Computed values

Calculations on AlGeTe₃ (space group P3̄1m) with r²SCAN yield a magnetic moment per atom of 0.00 μB/atom. Calculations on BaCdPF (space group P4/nmm) with HSE yield a magnetic moment per atom of 0.00 μB/atom. With r2SCAN+rVV10, we obtain for CaSb3 (space group P-1) a magnetic moment per atom of 0.00 μB/atom. Calculations on Sn₃Mg₂O₈ (space group P6₃mc) with r2SCAN+U yield a magnetic moment per atom of 0.00 μB/atom. Calculations on GaZnAgTe₃ (space group Cm) with r²SCAN yield a magnetic moment per atom of 0.00 μB/atom. Calculations on TbRbO₂ (space group R3̄m) with r2SCANh (remark: 4f moments left out) yield a magnetic moment per atom of 0.00 μB/atom. With r²SCAN, we obtain for Mo₂Hg₂O₇ (space group P1̄) a magnetic moment per atom of 0.00 μB/atom. With r²SCAN, we obtain for InAu₄Ag (space group C2/m) a magnetic moment per atom of 0.00 μB/atom. Calculations on MoBiO₄ (space group Cmcm) with r²SCAN yield a magnetic moment per atom of 0.00 μB/atom. With r2SCAN+rVV10, we obtain for Ga₂ZnPt₂ (space group P3̄m1) a magnetic moment per atom of 0.00 μB/atom. With r²SCAN, we obtain for antifluorite lithium selenide a magnetic moment per atom of 0.00 μB/atom. With r²SCAN, we obtain for Ga₃Ru₄W (space group R3̄m) a magnetic moment per atom of 0.00 μB/atom.